DFT results

compound	case	theory	remark	EB(Co 2p3/2) (EF = 0, calibrated to one experimental line) [eV]
bare Co(0001)	surface Co atom (bonded to 9 Co, and to Sn of the adsorbate; level with the adsorbate-free surface's top heavy atom; one of 2 alike) beside reacted SnCl4 (split into Sn (on Co) and 4 × Cl (on Co)), coverage 1.19 per nm²	PBEsol ΔSCF on r²SCAN+rVV10 geometries	its lab check passed, but had no case like this; its calibration, in a metal, may not carry over; other products may be lower; about the mean of a spin-split line	778.20